Simulation summary

With DFT-HSE06, we obtain for Au₃La₃Sb₄ (space group I4̄3d, #220) a total magnetic moment per atom of 0.00 Bohr magnetons per atom.

With DFT-r2SCAN, we obtain for Sc₄AsS₄ (space group I4/m, #87) a total magnetic moment per atom of 0.00 Bohr magnetons per atom.

Calculations on Sc5As2Se4 (space group C2/m) with r2SCAN+rVV10 yield a total magnetic moment per atom of 0.00 Bohr magnetons per atom.

Calculations on VTi₂ZnN₂ (space group P6₃/mmc, #194) with DFT-PBEsol yield a total magnetic moment per atom of 0.00 Bohr magnetons per atom.